Simulation summary

compound  space group  case  method  remark  frequency up to which the spectral thermal conductivity integrates to 50% of κ_lat [THz]  phonon mean free path at 50% cumulative thermal conductivity [nm]
α-Al2O3  -  substitutional Si on the O site (SiO), charge state +4, off-site Si (interstitial–vacancy-like), free-carrier scattering neglected, defect concentration 1×10²⁰ cm⁻³, 300 K, RTA  r²SCAN + T-matrix and Boltzmann transport  this method missed its lab check on dopants that give free carriers; the defect's scattering is probably a little low  3.6  53
3C-SiC  F-43m  Mg on Si's site, charge -2, no free-carrier scattering, 1e20 defects/cm³, 300 K, relaxation-time approximation  r²SCAN + T-matrix and Boltzmann transport  this method missed its lab check on dopants that give free carriers; the defect's scattering is probably a little low; may not be converged in the phonon mesh  3.8  990
MgO  -  substitutional Br on the O site (BrO), +1 charge state, 1 × 10²⁰ defects per cm³, at 300 K within the relaxation time approximation, excluding scattering by free carriers  r²SCAN + T-matrix and Boltzmann transport  this method missed its lab check on dopants that give free carriers; the defect's scattering is probably a little low  5.6  30
Ge  -  substitutional Ti impurity (TiGe), charge state 0, defect concentration 1×10²⁰ cm⁻³, T = 300 K, within the RTA  r²SCAN + T-matrix and Boltzmann transport  this method missed its lab check  1.1  470